α-cristobalite SiO2(101) surface with 4.9 F atoms per nm², O atom (bonded to O and Si of the surface) of adsorbed atomic O, coverage 0.61 × 10¹⁴ cm⁻² | r²SCAN on r²SCAN+rVV10 geometries (remark: a bond of the surface opens) | ground-state Bader charge of O -0.80 e
alpha-Al2O3 [R-3c], vacancy of O next to a vacancy of O, charge 0, atom: O with 4 Al at 1.85 to 1.99 Å, 2.5 Å from the defect | DFT-r2SCAN (remark: the vacancy's electrons may be shared out unevenly) | ground-state Bader charge of O -1.71 e | change in O Bader charge relative to the perfect crystal -0.04 e